Simulation summary

[GGA-PBEsol] MnCu₂F₆ in C2/m, #12: calculated electronic band gap = 0.00 eV
[GGA-PBEsol] MgPb3TeSe3 in Pm: calculated electronic band gap = 0.18 eV
[LC-ωPBE] CdKFBrCl in Pm, #6, Pm order with 43% unlike pairs: calculated electronic band gap = 9.93 eV
[LAK] Cu₂AgS₂O₁₀ in C2/m, #12: calculated electronic band gap = 0.00 eV
[MS1] SnPt₆Cr in P4/mmm, #123: calculated electronic band gap = 0.00 eV
[vdW-DF-C09] Pt₂ZrS₃Se₃ in P3m1, #156: calculated electronic band gap = 0.00 eV
[vdW-DF-C09] CuO2F in C2221, -2% biaxial strain in the (001) plane: calculated electronic band gap = 0.00 eV
[HSE06 hybrid DFT] ReLiO₄ in I4₁cd, #110: calculated electronic band gap = 5.99 eV
[HSE06+D3(BJ)] C6H8O2 in C2/c, at 2 GPa: calculated electronic band gap = 3.34 eV
[r2SCAN meta-GGA] SnZn₂Co₂Ge in Amm2, #38: calculated electronic band gap = 0.00 eV
[HSE06 hybrid DFT] SnGe₄Se₅ in Immm, #71: calculated electronic band gap = 0.00 eV
[GGA-PBEsol] PbSnSb2O8 in C2/m: calculated electronic band gap = 0.98 eV
[HSEsol] Nb5Cu2 in I4/mmm: calculated electronic band gap = 0.00 eV
[DD-r²SCANH] C₄H₁₂CuN₂O₄ in P2₁/c, #14: calculated electronic band gap = 7.14 eV
[r2SCAN meta-GGA] MoV₂CrO₆ in R3, #146, -2.4% biaxial strain in the (0001) plane (remark: doubtful): calculated electronic band gap = 0.00 eV
[PBEsol+DMFT] CuPt₄NiCo₄ in Cm, #8, at 6 GPa: calculated electronic band gap = 0.00 eV
[HSE06 hybrid DFT] MoSr₃O₆ in C2/m, #12, -2.25% uniaxial strain along [010], other dimensions held: calculated electronic band gap = 3.68 eV
[HSE06@PBE] Ba2HfO4 in I4/mmm: calculated electronic band gap = 4.97 eV
[optB88-vdW] ZnCuPdSr in R3m, #160, on the lattice of SrNiCuZn: calculated electronic band gap = 0.00 eV
[r2SCAN meta-GGA] Au4CuSn4 in I-42m: calculated electronic band gap = 0.00 eV
[HSE06 hybrid DFT] CuNiZr₄ in I422, #97: calculated electronic band gap = 0.00 eV
[DSH] In₂PbTe₄ in I422, #97: calculated electronic band gap = 1.16 eV
[r2SCAN meta-GGA] SiGe in P-4m2, +0.5% biaxial strain in the (100) plane: calculated electronic band gap = 0.57 eV [lab value: Si0.5Ge0.5 (alloy, amorphous): optical gap 1.45 eV (film, hydrogenated a-Si,Ge:H, about 50 at.% Ge, glow discharge, Tauc plot)]
[HSE06 hybrid DFT] Hf3TiFe4 in P4/mmm: calculated electronic band gap = 0.00 eV